Simulation summary

ωB97M-V//r²SCAN+rVV10 run on CO adsorbate on a fluorinated wz-ZnO(0001) slab with 5.6 bridging F per nm², coverage 0.92 per nm², intact (remark: not checked against measurements; the slab has an unscreened polarization field) finished: adsorption energy, negative when adsorption is favourable = -0.37 eV